As in place of Si at the Σ3 (111)[1-10] symmetric tilt boundary of CaF2-structure NiSi2, one solute atom per 0.88 nm²
functional: r²SCAN
remark: not checked against measurements
segregation energy at the most stable site, relative to a substitutional site in bulk NiSi2 (negative = favorable segregation): -1.09 eV

Cl substituting for Ni at the metastable form of the coincidence interface of Si-terminated NiSi2(111) with N-terminated TiN(111), one solute atom per 0.88 nm², matched at 7:12 surface cells, rotated by 10.9°, TiN strained by -2.8% and -2.8%
functional: GGA-PBEsol
remark: not checked against measurements; an idealized interface, with no sites tried inside the TiN; the clean interface may be only metastable; the solute relaxes over 1 Å off that site
segregation energy at the most stable site, relative to a substitutional site in bulk NiSi2 (negative = favorable segregation): -4.09 eV